Simulation summary

r²SCAN-D4/SMD//B3LYP-D4 predicts that the breaking of the Zn-S bond in a cluster model of ZnS, Zn(OH)(H2O)2-SH, on reaction with OH⁻ in the aqueous phase (3 extra explicit H2O, [etchant] = 1 M, hydrolysis pathway) (remark: this method missed its lab check; the change with temperature is unreliable; the metal has fewer neighbors than in many solids, so may react far more easily than its film; the metal may hold too few waters; ωB97M-V's barriers on metals are below measured ones) has a log10 k (Eyring, per bond, k in s⁻¹, 80 °C, 1 M etchant) of 3.8. LC-ωPBE-D3(BJ)/SMD//B3LYP-D4 gives Si–O bond cleavage in the low-k organosilicate cluster model Si(CH3)2(OH)–OSi(OH)3 by HF with H3PO4 in aqueous solution (1 M pre-complexed etchant, +3 explicit H2O, associative route) (remark: this method missed its lab check; the change with temperature is unreliable) a log10 of the per-bond transition state theory rate in s⁻¹ at 80 °C with 1 M preformed etchant complex of -1.0 and a log10 of the per-bond transition state theory rate in s⁻¹ at 160 °C with 1 M preformed etchant complex of -0.5.